DFT results

Co impurity at the (20-21) symmetric tilt boundary with [1-210] tilt axis in hexagonal close-packed Ru, Ru-site substitution at the loosest site, GB area per solute 0.72 nm² by r2SCAN (remark: this method missed its lab check) -> segregation energy from a substitutional site in bulk Ru (negative if bound) -0.19 eV